Calculated properties

La2Mg2Co15 [R-3m] by DFT-r2SCAN -> lanthanum site moment -0.26 Bohr magnetons, magnesium site moment -0.09 Bohr magnetons
Rb<sub>2</sub>Eu(CO<sub>3</sub>)<sub>2</sub> [R-3m, #166] by DFT-r2SCAN -> europium site moment 6.74 Bohr magnetons
ZrCu3Al2 [P6/mmm] by DFT-r2SCAN -> zirconium site moment 0.26 Bohr magnetons
Ti2TaZn [P4/mmm] by DFT-r2SCAN -> titanium site moment 0.63 Bohr magnetons, tantalum site moment -0.12 Bohr magnetons
Ni2PaRuO8 [Cmmm] by r²SCAN+U -> nickel site moment 1.63 Bohr magnetons, ruthenium site moment -0.43 Bohr magnetons
Sc4CuC2Bi [P-6m2] by DFT-r2SCAN -> copper site moment 0.06 Bohr magnetons
lithium thallium manganese bromide (LiTl<sub>3</sub>Mn<sub>2</sub>Br<sub>9</sub>) [P-3m1, #164] by r²SCAN+U+rVV10 -> manganese site moment 4.28 Bohr magnetons
Mn2FePt5 [Cmmm] by DFT-r2SCAN -> manganese site moment 4.03 Bohr magnetons, iron site moment -3.47 Bohr magnetons
PuAgSn intermetallic [P6<sub>3</sub>/mmc, #194] by DFT-r2SCAN -> plutonium site moment 5.32 Bohr magnetons
Ta<sub>5</sub>CrFe<sub>4</sub> intermetallic [P4/mmm, #123] by DFT-r2SCAN -> chromium site moment -0.71 Bohr magnetons
cesium thallium plutonium telluride (CsTlPuTe<sub>3</sub>) [P2<sub>1</sub>/m, #11] by r²SCAN+rVV10 -> plutonium site moment 4.74 Bohr magnetons
K<sub>2</sub>ScTiAs<sub>2</sub>O [Immm, #71] by DFT-r2SCAN -> scandium site moment 0.05 Bohr magnetons, titanium site moment 0.61 Bohr magnetons, arsenic site moment -0.04 Bohr magnetons